According to transition-state theory on r2SCAN+rVV10, the reaction O-H* + VCl4 → O-VCl3* + HCl (first ligand exchange) on α-cristobalite SiO2(101) surface with a single-silanol density of 4.9 nm⁻² (surface cell area 1.63 nm²) (remark: this method missed its lab check on barriers) has a log10 of the rate constant of crossing the barrier in s⁻¹ (from the adsorbed state, 300 °C) of 7.8 and a log10 of the rate constant of crossing the barrier in s⁻¹ (from the adsorbed state, 400 °C) of 8.4.
At the transition-state theory on HSE06-D3(BJ)//r2SCAN+rVV10 with a ωB97M-V cluster correction level, the reaction Si-H* + B(OEt)3 → Si-B(OEt)2* + EtOH (ligand exchange on a hydrogen-ended surface) on hydrogen-passivated Si(100)-2×1 surface with one H bonded to each dimer Si atom (1.18 nm² surface cell) (remark: not checked against measurements) shows a log10 of the rate constant of crossing the barrier in s⁻¹ (from the adsorbed state, 100 °C) of -15.0, a log10 of the rate constant of crossing the barrier in s⁻¹ (from the adsorbed state, 200 °C) of -9.1, a log10 of the rate constant of crossing the barrier in s⁻¹ (from the adsorbed state, 300 °C) of -5.2 and a log10 of the rate constant of crossing the barrier in s⁻¹ (from the adsorbed state, 400 °C) of -2.5.
At the transition-state theory on r2SCAN+rVV10 level, the reaction Ge-H* + Ti(NMe2)4 → Ge-Ti(NMe2)3* + HNMe2 (ligand exchange on a hydrogen-ended surface) on H-passivated Ge(100)-(2×1), each dimer atom bonded to one H (surface cell area 1.28 nm²) (remark: not checked against measurements; a lower path may exist) shows a log10 of the rate constant of crossing the barrier in s⁻¹ (from the adsorbed state, 100 °C) of 9.2, a log10 of the rate constant of crossing the barrier in s⁻¹ (from the adsorbed state, 200 °C) of 10.0, a log10 of the rate constant of crossing the barrier in s⁻¹ (from the adsorbed state, 300 °C) of 10.5 and a log10 of the rate constant of crossing the barrier in s⁻¹ (from the adsorbed state, 400 °C) of 10.9.
At the transition-state theory on r2SCAN+rVV10 level, the reaction Ta-N-H* + AlCl3 → Ta-N-AlCl2* + HCl (next cycle's ligand exchange; following N-H* + TaCl5 → N-TaCl4* + HCl and then N-TaCl4* + NH3 → N-TaCl3(NH2)* + HCl and then N-TaCl3(NH2)* + NH3 → N-TaCl2(NH2)2* + HCl and then N-TaCl2(NH2)2* + NH3 → N-TaCl(NH2)3* + HCl and then N-TaCl(NH2)3* + NH3 → N-Ta(NH2)4* + HCl; the grafted Ta is bonded to one NH of the surface) on β-Si3N4(0001) with 6.0 NH2 and 6.0 NH per nm² (1.50 nm² cell) (remark: this method missed its lab check on barriers; a higher saddle may lie on the way; a lower path may exist; the products lie above the transition state) shows a log10 of the rate constant of crossing the barrier in s⁻¹ (from an intermediate, 100 °C) of -4.0, a log10 of the rate constant of crossing the barrier in s⁻¹ (from an intermediate, 200 °C) of -0.4, a log10 of the rate constant of crossing the barrier in s⁻¹ (from an intermediate, 300 °C) of 1.9 and a log10 of the rate constant of crossing the barrier in s⁻¹ (from an intermediate, 400 °C) of 3.5.